DFT results

Si(111) covered by 1 ML H (one per top Si atom), etch step (*Si)GeH2F + HF(g) → *SiH + GeH2F2(g) (HF breaking the last Ge-Si back bond), lateral cell area of 1.15 nm² | rev-vdW-DF2//r2SCAN+rVV10 (remark: r2SCAN+rVV10 missed its lab check on barriers) | activation barrier (from the adsorbed state): 1.71 eV | transition-state energy (relative to the separated reactants): 1.33 eV | reverse barrier (from the adsorbed products): 1.58 eV
hydroxylated α-cristobalite SiO2(101) (4.9 OH/nm², single silanols), etch step (*O)3Si(NH2) + HF(g) → (*O)3SiF + NH3(g) (HF replacing NH2), periodic slab with a lateral area of 1.63 nm² | r2SCAN+rVV10 (remark: this method missed its lab check on barriers) | activation barrier (from the adsorbed state): 0.98 eV | transition-state energy (relative to the separated reactants): 0.11 eV | reverse barrier (from the adsorbed products): 1.18 eV
bare Ir(111), reaction F* + H* → HF (ligand's removal by adsorbed hydrogen; following HF → F* + H*), 1.02 nm² cell | RPBE//r2SCAN+rVV10 (remark: not checked against measurements) | activation barrier (from the start of the path): 0.55 eV | reverse barrier (from the adsorbed products): 0.71 eV
H-covered Si0.5Ge0.5(001)-2×1, strained to the lattice of Si (−2.0%), reaction H* + H* → H2(g) (recombinative desorption) at the two atoms of one dimer (Si-H and Si-H), 2.36 nm² cell | r2SCAN+rVV10 (remark: this method missed its lab check on barriers; one random arrangement of the alloy) | activation barrier: 2.67 eV | reverse barrier (from the adsorbed products): 0.55 eV
pristine Cu(111), reaction CH3S* → CH3* + S* at a full inhibitor layer of methanethiol (bound by MeSH → CH3S* + ½ H2; 6.1 per nm²), lateral cell area: 1.48 nm² | optB88-vdW//r2SCAN+rVV10 (remark: r2SCAN+rVV10 missed its lab check on layers' densities and losses) | activation barrier: 1.28 eV
non-crystalline HfO2 with 6.7 surface OH groups per square nanometer, reaction GaMe3 → GaMe2* + Me* (GaMe3 = trimethylgallium), lateral cell area: 1.19 nm² | optB88-vdW//r2SCAN+rVV10 (remark: r2SCAN+rVV10 missed its lab check on barriers; one patch of a glass that a learned potential made) | activation barrier (from the adsorbed state): 0.72 eV | transition-state energy (relative to the separated reactants): -0.32 eV
4H-SiC(0001) with all surface Si atoms passivated by one OH each, etch step (*C)3Si(OH) + HCl(g) → (*C)2SiCl(OH) + *CH (HCl breaking the Si-C back bond), periodic slab with a lateral area of 0.98 nm² | RPBE//r2SCAN+rVV10 (remark: r2SCAN+rVV10 missed its lab check on barriers; on the hexagonally stacked one of this polytype's two terraces) | activation barrier (from the adsorbed state): 4.26 eV | transition-state energy (relative to the separated reactants): 4.28 eV | reverse barrier: 0.42 eV
otherwise clean GaAs(111)A-2×2, reaction H* + H* → H2(g) (recombinative desorption) at two bonded surface atoms (Ga-H and As-H), 1.66 nm² slab cell | HSE06-D3(BJ)//r2SCAN+rVV10 (remark: r2SCAN+rVV10 missed its lab check on barriers; a higher saddle may lie on the way) | activation barrier: 1.37 eV | reverse barrier (from the adsorbed products): 1.51 eV
Pt(111) with 0.9 Br per nm² on its terrace, etch step *PtBr + *Br → PtBr2(g) (the Pt is an adatom, and takes Br from the terrace), 1.07 nm² cell | rev-vdW-DF2//r2SCAN+rVV10 (remark: not checked against measurements; a higher saddle may lie on the way; its electronic state is in doubt) | activation barrier: 0.14 eV | reverse barrier (from the adsorbed products): 0.35 eV
clean InP(110), reaction Zn(CH3)2(g) → ZnCH3* + CH3* (dissociative adsorption; ZnCH3 goes to the P atom and CH3 to the In atom) at two top atoms that surface each other across a trough (bare In and bare P), 1.47 nm² cell | rev-vdW-DF2//r2SCAN+rVV10 (remark: r2SCAN+rVV10 missed its lab check on barriers) | activation barrier (from the adsorbed state): 0.13 eV | transition-state energy (relative to the separated reactants): -0.50 eV | reverse barrier: 0.16 eV | overall barrier (largest rise from any state to a later one): 0.13 eV
Cu2O(100) with 5.6 bridging OH per nm² (a model of copper's native oxide), reaction Ru(cymene)(chd) → Ru(cymene)* + chd (with one of the surface's OH pulled off it and onto the Ru in the product's settled form; Ru(cymene)(chd) = (1,3-cyclohexadiene)(p-cymene)ruthenium), 1.43 nm² cell | HSE06-D3(BJ)//r2SCAN+rVV10 (remark: r2SCAN+rVV10 missed its lab check on barriers; a higher saddle may lie on the way; a lower path may exist; crowded by its periodic images; the saddle may be that of another motion) | activation barrier (from the adsorbed state): 2.64 eV
H-covered GaN(0001) surface, reaction Al(CH3)3(g) + H* → Al(CH3)2* + CH4(g) (exchange with a surface group; the molecule's C atom bonds to the surface group's H atom, and the rest of the molecule stays on the surface) at a surface Ga atom, three-quarters of the surface atoms H-terminated, A = 1.05 nm² per cell | rev-vdW-DF2//r2SCAN+rVV10 (remark: not checked against measurements; other bonds change too) | activation barrier (from the start of the path): 1.68 eV | transition-state energy (relative to the separated reactants): 0.46 eV | reverse barrier (from the adsorbed products): 2.06 eV